Crystal  Space group  System  Method  Density of states within about 0.4 eV of the Fermi level [states/eV per atom]
ordered WVS2.5Te1.5  Pm  -2.25% (100) biaxial strain, out-of-plane dimension fixed  OFR2  0.543